{"formula": "Al₈GaZn₂", "sg": "C2/m", "xc": "DFT-r2SCAN", "mean Bader charge (Zn) [e]": -0.54, "mean Bader charge (Ga) [e]": -0.84, "mean Bader charge (Al) [e]": 0.24}
{"formula": "Pd₂Pt₂Rh", "sg": "C2/m", "xc": "DFT-r2SCAN", "energy of formation [eV/atom]": -0.01}
{"formula": "γ′-Co₃Ta", "xc": "DFT-r2SCAN", "states at the Fermi level per eV per atom of its element (Ta 5d)": 0.11, "states at the Fermi level per eV per atom of its element (Co 3d)": 0.79}
{"formula": "Ba₂Bi₅Ni", "sg": "I4mm", "xc": "r2SCAN+rVV10", "interband ε2 (3 eV)": 7.8, "interband ε2 (5 eV)": 5.4}
{"formula": "Co₂RuSc₃", "sg": "P4/mmm", "case": "99Ru nuclear gamma resonance (NGR) spectrum", "xc": "DFT-r2SCAN", "isomer shift against Ru metal (Ru) [mm/s]": -0.07, "quadrupole coupling (Ru) [mm/s]": 0.01}
{"formula": "Sr2Sb2S5", "sg": "P21/c", "xc": "r2SCAN+rVV10", "energy of formation [eV/atom]": -1.31}
{"formula": "Hf₄In₃N₃Zr₂", "sg": "C2/c", "xc": "DFT-r2SCAN", "states at the Fermi level [per eV per atom]": 0.36}
{"formula": "Sc5Mg4Zr", "sg": "P4/mmm", "xc": "DFT-r2SCAN", "field gradient Vzz (Zr) [×10²¹ V/m²]": 2.52, "field gradient's asymmetry (Zr)": 0.00, "quadrupole coupling size (Zr) [MHz]": 10.7, "highest NQR line (Zr) [MHz]": 3.21}
{"formula": "Gd", "sg": "Cmme", "xc": "DFT-r2SCAN", "electrons per atom (filled shells, Gd 5d)": 2.1, "band centre from the Fermi level (filled shells, Gd 5d) [eV]": -1.01, "electrons per atom (filled shells, Gd 4f)": 7.0, "band centre from the Fermi level (filled shells, Gd 4f) [eV]": -5.63}
{"formula": "Ta4Fe7Si6", "sg": "Im-3m", "xc": "DFT-r2SCAN", "states at Fermi level with spin-orbit coupling [per eV per atom]": 0.25, "cohesive energy with spin-orbit coupling [eV/atom]": 5.65}
{"formula": "GeScTa", "sg": "P4/nmm", "xc": "DFT-r2SCAN", "electrons per atom (filled shells, Ge 4p)": 3.3, "band centre from the Fermi level (filled shells, Ge 4p) [eV]": -2.97}
{"formula": "LaP₂Se₆Tl", "sg": "P2₁/c", "xc": "r2SCAN+rVV10", "energy above hull [meV/atom]": 0.0, "cohesive energy [eV/atom]": 3.82, "density [g/cm³]": 5.44, "formation energy with spin-orbit coupling [eV/atom]": -0.814}
{"formula": "C₈H₆Cl₂CuN₂", "sg": "C2/m", "xc": "r2SCAN+rVV10", "mean electron mass [m_e]": 23.00}
{"formula": "HfMg₂N₄Nb", "sg": "P2/m", "xc": "DFT-r2SCAN", "reflectance (450 nm) [%]": 30, "reflectance (550 nm) [%]": 18, "reflectance (633 nm) [%]": 11, "reflectance (650 nm) [%]": 10}
{"formula": "Nb2Ni2Sn", "sg": "Cmmm", "xc": "DFT-r2SCAN", "energy of formation [eV/atom]": -0.19}
{"formula": "Ag₃F₃MoO₃", "sg": "R3", "xc": "DFT-r2SCAN", "elastic constant (C11) [GPa]": 110, "elastic constant (C12) [GPa]": 86.4, "elastic constant (C13) [GPa]": 48.7, "elastic constant (C33) [GPa]": 52.5, "elastic constant (C44) [GPa]": 9.6, "elastic constant (C14) [GPa]": -1.6}